First-principles data

HSE06 hybrid DFT predicts that the point defect Rh_Mg in rutile magnesium fluoride (remark: a further charge may be stable; the carriers may be the host's own; a charge may not be stable) has a most positive stable charge of 2 e. r2SCAN with HSE06 band edges + a polaron self-interaction correction predicts that the point defect Ba_Al in Al7BN8 (space group Cm) (an ordered alloy, on the 4b site with 4 N neighbours at a mean 1.90 Å) (remark: a lower state may be missing; the host's gap may be too narrow; this method missed its lab check) has a (0/-) CTL above the VBM of 1.81 eV and a (0/-) CTL below the CBM of 3.28 eV. RPBE//r2SCAN+rVV10 predicts that the reaction O-Mo(NtBu)2(NMe2)* → O-Mo(NtBu)(NMe2)(NH)* + Me2C=CH2 (alkene elimination; following O-H* + Mo(NtBu)2(NMe2)2 → O-Mo(NtBu)2(NMe2)* + HNMe2; the grafted Mo is bonded to one O of the surface) on hydroxylated α-cristobalite SiO2(101) with 4.9 single silanols per nm² (1.63 nm² cell) (remark: not checked against measurements; a lower path may exist) has a highest minimum-to-saddle barrier of 2.75 eV. rev-vdW-DF2 gives solid Zr(hmds)2(NMe2)Cl (molecular crystal, space group P21/c, 8 formula units per primitive cell) a mean r(Zr–Cl) of 2.443 Å, a mean r(Zr–N) of 2.063 Å, a nearest H–H distance between neighbouring molecules of 2.15 Å, a closest intermolecular Cl···H contact of 2.79 Å and a nearest C–C distance between neighbouring molecules of 3.41 Å.